DFT results

## A15 Ti$_3$Pt, Y$_{Pt}$ center, 12.5% Y-doped
BLYP results
near-Fermi-level density of states (DOS, window half-width ≈ 0.4 eV): 1.273 states/eV per atom

## Ta3NbNi4Si4 (Pm)
r²SCAN results
transverse elastic wave velocity in the polycrystal: 3.225 km/s
elastic-constant Debye temperature T$_D$: 453.1 K

## BaMgBiH (P3m1), neutral Bi vacancy, 32-atom cell
r²SCAN results
remark: doubtful
theoretical widest band gap in the vicinity of the Fermi level: 0.448 eV

## (110)-oriented ScZrRuGa surface (P4mm), 11.5 Å thin film
r²SCAN+SOC results
work function: 4.19 eV

## (100)-oriented BeZnSn$_2$As$_4$ surface (I$\bar{4}$), 5.7 Å thin film
r²SCAN results
theoretical min. direct gap: 0.975 eV

## MgCdZnS3 (P63mc), (10-10) surface, 6.9 Å film
HSE03 results
theoretical VBM–CBM gap: 1.12 eV

## In3GaP4 (I-42m), (100) surface, 14.4 Å film
HSE06 results
E$_{vac}$ − E$_{CBM}$: 3.86 eV

## (10$\bar{1}$0)-oriented TiNi$_3$Zn$_2$ surface (P$\bar{3}$m1), 10.6 Å thin film
BEEF-vdW results
near-Fermi-level density of states (DOS, window half-width ≈ 0.2 eV): 0.729 states/eV per atom

## Pd$_4$Au$_7$ (P$\bar{1}$)
OFR2 results
remark: doubtful: it includes the strain energy of another functional's geometry
ΔH$_f$: -0.09 eV atom⁻¹

## TiTaNb$_6$ (Amm2), V$_{Ta}^{0}$ center, 32-atom simulation cell
r²SCAN results
near-Fermi-level density of states (DOS, window half-width ≈ 0.4 eV): 1.266 states/eV per atom

## V$_2$MoFe (P4/mmm)
PBEsol+DMFT results
maximum dynamically screened moment of a d shell in the paramagnetic state: 0.403 Bohr magnetons
largest unscreened (instantaneous) d-shell local moment: 1.839 Bohr magnetons

## Y$_2$TaNbN$_4$O$_2$ (C2)
PBEsol results
ΔH$_f$: -2.01 eV atom⁻¹

## Ra2MnF6 (P-3m1), neutral Ra vacancy, 27-atom cell, from the pure elements
r²SCAN results
remark: doubtful: the cell's symmetry or starting geometry may have kept it from a lower structure
defect formation enthalpy ΔH$_f$: 6.80 eV

## (001)-oriented LiInSi$_2$O$_6$ clinopyroxene surface, 10.1 Å thin film
r²SCAN+D4 results
remark: doubtful: it includes the strain energy of another functional's geometry
E$_{surf}$: 1.58 J m⁻²

## Sc$_3$RhPd$_2$Ga$_3$ (P$\bar{6}$2m)
SevenNet-0 (machine-learned potential) results
ΔH$_f$: -0.91 eV atom⁻¹

## (11$\bar{2}$0)-oriented Ba$_2$AuSi surface (R3m), 8.9 Å thin film
PBEsol results
near-Fermi-level density of states (DOS, window half-width ≈ 0.2 eV): 0.757 states/eV per atom